Task: estimate the PBEsol+U result for Sc₆ZnGeN₈ [P-42m, No. 111].
Answer: calculated minimum direct energy gap 1.815 eV

Task: estimate the PBEsol+DMFT result for CoCu2Pd2 [P3m1] (at 16 GPa).
Answer: max. long-lived d moment (PM state) 1.802 Bohr magnetons and maximum short-time (τ = 0) d-shell moment 1.931 Bohr magnetons

Task: estimate the GGA-PBEsol result for RbCdInCl₆ [P312, No. 149].
Answer: electron band mass 0.61 m_e

Q: What does LDA give for TaPd3 [Pmmn] (on the lattice of TaNi3)?
A: The average DOS within approximately ±0.2 eV of the Fermi level is 0.421 states/eV per atom.